- Ni3In2S2 (space group R-3m): r2SCAN meta-GGA ħω of the lowest plasmon 15.59 eV, spectral extent of optical hyperbolicity 0.00 eV
- CoGaGe (space group Pnma): r2SCAN meta-GGA ħω of the lowest plasmon 16.87 eV, spectral extent of optical hyperbolicity 0.00 eV
- BaCu8As4 (space group I4/m): r2SCAN meta-GGA ħω of the lowest plasmon 13.60 eV, spectral extent of optical hyperbolicity 0.00 eV
- Nb6RuAu (space group Pm-3): r2SCAN meta-GGA ħω of the lowest plasmon 15.52 eV
- DyPdIn (space group P-62m): r2SCAN meta-GGA ħω of the lowest plasmon 12.18 eV, spectral extent of optical hyperbolicity 0.00 eV
- La2YCBi (space group P4/mmm): r2SCAN+rVV10 ħω of the lowest plasmon 7.72 eV
- ε1-Cu3Ge (space group Pmmn): r2SCAN meta-GGA ħω of the lowest plasmon 16.39 eV
- Mg4IrCu (space group I422): r2SCAN meta-GGA ħω of the lowest plasmon 10.07 eV